With DFT-PBEsol, we obtain for Mg3Y3ZnSi2 (space group P-62m) a bulk modulus K of 72 GPa.
With PET-MAD-S 1.6 (machine-learned potential), we obtain for NaCl-type zinc polonide a bulk modulus K of 54 GPa.
With SevenNet-0 (machine-learned potential), we obtain for MgCd₇S₅Se₃ (space group P3m1, #156) a bulk modulus K of 48 GPa.
With PET-OMat-S (machine-learned potential), we obtain for Hf₂Fe₇ (space group C2/m, #12) a bulk modulus K of 147 GPa.
With PET-OMat-S (machine-learned potential), we obtain for Ta2MnAu9 (space group P4/mmm) a bulk modulus K of 131 GPa.
With SevenNet-0 (machine-learned potential), we obtain for magnesium antimonate (MgSb₂O₆) (space group P4̄2₁m, #113) a bulk modulus K of 147 GPa.
Calculations on YbGa₂Al₂ (space group I4/mmm, #139) with DFT-PBEsol yield a bulk modulus K of 68 GPa.
Calculations on RuGa₂ (space group P4/mmm, #123) with MACE-MPA-0 (machine-learned potential) yield a bulk modulus K of 108 GPa.